First-principles data

Task: estimate the MACE-MPA-0 (machine-learned potential) result for TaPd5 in Cmmm.
Answer: lowest optical phonon at the zone centre (negative if imaginary) 87.04 cm⁻¹